hafnium monosilicide (HfSi) [I4$_{1}$/amd], partner: Al(001) by r²SCAN -> adhesion work on the Al(001) surface (r2SCAN meta-GGA) 1.92 J/m², r2SCAN wetting ratio with Al(001) 0.89, r2SCAN interface energy with Al(001) 0.73 J/m²
erbium monosilicide (ErSi) [Cmcm], partner: Al(001) by r²SCAN -> adhesion work on the Al(001) surface (r2SCAN meta-GGA) 1.87 J/m², r2SCAN wetting ratio with Al(001) 0.87, r2SCAN interface energy with Al(001) 0.38 J/m²
HfNb$_{2}$S$_{3}$ [P$\bar{6}$2m], partner: Al(001) by r²SCAN -> adhesion work on the Al(001) surface (r2SCAN meta-GGA) 1.83 J/m², r2SCAN wetting ratio with Al(001) 0.85